Computed values

r²SCAN+rVV10, by a search for non-collinear orders gives FeNbTe3 (space group P21/m) a net moment with spins free to turn of 0.00 μB per formula unit.
r²SCAN+U, by a search for non-collinear orders predicts that orthorhombic CaMoO3 (space group Pnma) has a net moment with spins free to turn of 0.00 μB per formula unit.
r²SCAN+U, by a search for non-collinear orders gives orthorhombic Li2MnGeO4 (space group Pmn21) a net moment with spins free to turn of 0.00 μB per formula unit.
r²SCAN+U, by a search for non-collinear orders predicts that orthorhombic KNa2FeO3 (space group Pnma) has a net moment with spins free to turn of 0.00 μB per formula unit.
r²SCAN, by a search for non-collinear orders gives tetragonal LaCoSb2 (space group P4/nmm) a net moment with spins free to turn of 0.00 μB per formula unit.
r²SCAN+rVV10, by a search for non-collinear orders gives trigonal Zn3MnS4 (space group P3m1) a net moment with spins free to turn of 0.00 μB per formula unit.